DFT results

With PBE with harmonic transition-state theory and trapping, we obtain for H in Ir at −1.5 GPa (c_Ti = 50 ppm, T = 555 °C) (remark: positive pressure is hydrostatic tension) a log10 of the apparent diffusion coefficient in m²/s of -9.667.

With DFT (PBE), we obtain for the VCr(100) surface [P4/nmm] (non-spin-polarized) a work function of 4.0 eV.